Simulation summary

compound; symmetry; functional; remark; result; measured
Na-doped SnS (10^18.6 cm⁻³) grown at 300 °C with an anion share of 0.9; -; VASP (PBEsol with hybrid band edges); an upper limit; log10 of the compensating charge concentration in cm⁻³ 12; -
1T-platinum diselenide; P-3m1; r2SCAN+D4; -; "crystallographic density Dx 9.06 g cm⁻³; energy relative to competing phases -108 meV/atom"; density 9.53 g/cm³